Computed values

| Crystal | Space group | Case | Functional | r²SCAN adsorption energy E_ads of molecularly adsorbed NH3 [eV] |
|---|---|---|---|---|
| ThFeC | P42/mmc | (101) surface | r²SCAN | -1.37 |